Computed values

compound & symmetry & system & method & result \\
\hline
Fe5Pt2 & C2/m & - & LDA & net magnetization 1.98 μB per atom \\
ordered AuN2Te0.5Se0.5 & P-1 & P-1 chemical order, 100% hetero-pairs & HSE06+D3 & relative energy vs. P1 ordering 1.893 meV per atom \\